We ran r2SCAN meta-GGA on Pt2LaGe2 [#139] and found that its theoretical density is 11.39 g/cc, its ΔE vs. competing phases is 115 meV per atom, its cohesive energy per atom is 5.54 eV/atom and its DOS at the Fermi level is 0.52 per eV per atom. When VTlF4 [#127] is calculated with r2SCAN+U, the theoretical density is 5.98 g/cc and the ΔE vs. competing phases is 14 meV per atom. We ran r2SCAN+U on K2Cr3F9 [Cmmm] and found that its theoretical density is 3.38 g/cc and its DOS at the Fermi level is 0.10 per eV per atom. We ran rev-vdW-DF2 on SnRbF3 [#31] and found that its theoretical density is 4.26 g/cc and its ΔE vs. competing phases is 38 meV per atom.